DFT results

We ran PBEsol on TiPdP in P-62m and found that its DOS within ~0.2 eV of EF is 0.847 states/eV per atom, its GH is 85.31 GPa, its Young's modulus (Voigt–Reuss–Hill average) is 222.3 GPa, its C11 is 301.5 GPa, its C12 is 149.3 GPa and its C13 is 132.3 GPa. When WAgGa2 in P4/mmm is calculated with PET-OMAD-S (machine-learned potential) (remark: doubtful: the cell is unstable against strain in DFT), the C11 is 225.6 GPa, the C12 is 74.77 GPa, the C13 is 129.5 GPa, the C33 is 257.5 GPa and the C44 is 70.41 GPa. When In4PTe3 in Pm-3m is calculated with WC (remark: doubtful: it includes the strain energy of another functional's geometry), the ΔE_mix vs. Fm-3m InTe and Fm-3m InP is 82.98 meV atom⁻¹. When AgGaGeSe4 in I-4 is calculated with PBEsol, the lowest q = 0 optical phonon frequency ν_opt (minus sign if imaginary) is 51.11 cm^-1. We ran PBEsol on ScPd2Ga2 in P-3m1 and found that its C33 is 257.1 GPa, its C44 is 13.31 GPa, its free-carrier plasma energy averaged over all directions is 4.881 eV, its ab-plane unscreened plasma frequency is 4.124 eV, its c-axis Drude plasma frequency is 6.121 eV and its (ρλ)_avg over directions is 15.18 10⁻¹⁶ Ω m². We ran PBEsol on Ti2GaB6 in R-3m and found that its bulk modulus is 230 GPa. We ran HSE06 on Na3AuSe2 in R-3c and found that its average electron effective mass is 0.35 mₑ. We ran WC on Nb2BP in P63/mmc and found that its DOS within ~0.2 eV of EF is 0.290 states/eV per atom.